Simulation summary

Formula; Case; Theory; Complex binding energy (positive if bound) for Sc_Hf⁰ + H_i¹⁺ ⇌ (Sc_Hf–H_i)¹⁺ [eV]; Complex binding energy (positive if bound) for Sc_Hf¹⁻ + H_i¹⁺ ⇌ (Sc_Hf–H_i)⁰ [eV]; Complex binding energy (positive if bound) for Sc_Hf¹⁻ + H_i¹⁻ ⇌ (Sc_Hf–H_i)²⁻ [eV]
ferroelectric orthorhombic hafnium dioxide; complex of scandium replacing hafnium and an interstitial hydrogen atom (Sc_Hf–H_i); r2SCAN; 0.27; 0.43; -0.01